First-principles data

Task: estimate the r²SCAN result for Ag at the Σ7 symmetric tilt GB with (321) boundary plane and [1̄11] rotation axis in fcc Rh (solute concentration at the boundary of 1 atom/0.81 nm²) (remark: this method missed its lab check).
Answer: E_seg at the most favorable segregation site, relative to a substitutional site in bulk Rh (negative if bound) -0.30 eV